Computed values

Crystal  Symmetry  Theory  Result
SnCaTe2  C2/m  HSE06, on the structure from r²SCAN+rVV10, of the electrons alone, at long wavelengths  birefringence at the HSE06 level 0.279; refractive index n (HSE06) 3.542
AgLaO2  R-3m  Boltzmann equation in r²SCAN  fraction of the phonon thermal conductivity carried by interband tunneling at 300 K (r2SCAN BTE) 1.36 %; r2SCAN anisotropy ratio (max/min) of the lattice thermal conductivity κL at 300 K 1.2; smallest principal value of the lattice thermal conductivity tensor at 300 K calculated with the r²SCAN functional 7.79 W m-1 K-1; mean relative phonon linewidth at 300 K (r2SCAN) 2.7 %; Tr(κL)/3 at 300 K from DFT (r2SCAN) and the Boltzmann transport equation 8.31 W m-1 K-1
BeFeF4  Cmcm  r²SCAN+rVV10, with HSE06's ε∞  static relative permittivity 5.3
ZrSc3C3O  Pm-3m  r²SCAN  ΔEf -1.44 eV atom⁻¹